Mo-Al compound MoAl (space group P4/nmm, #129) | PBE | net moment: 0.00 μB/atom
lithium chromium manganese germanide (LiCrMnGe) (space group F-43m, #216) | r2SCAN | net moment: 0.03 μB/atom
yttrium cobalt hydride (YCoH6) (space group R-3m, #166) | r2SCAN | net moment: 0.00 μB/atom
Ba2HfGeO6 (space group Fm-3m) | r2SCAN | net moment: 0.00 μB/atom
calcium manganese oxide (Ca4MnO5) (space group P2_1/m, #11) | r2SCAN+U | net moment: 0.00 μB/atom
B2F2HgO3 (space group Cm, #8) | r2SCAN+rVV10 | net moment: 0.00 μB/atom
Na2O10S3 (space group C2, #5) | r2SCAN | net moment: 0.00 μB/atom
cesium lead chloride (CsPbCl3) (space group P6_3mc, #186) | r2SCAN+rVV10 | net moment: 0.00 μB/atom
rubidium aluminum fluoride (Rb3AlF6) (space group Fm-3m, #225) | PBE | net moment: 0.00 μB/atom
MgCrF6 (space group R-3) | r2SCAN | net moment: 0.25 μB/atom
Ba(OH)2·H2O (space group Cm, #8) | r2SCAN+rVV10 | net moment: 0.00 μB/atom
Cs2CrO4 (space group Cmc21) | r2SCAN | net moment: 0.00 μB/atom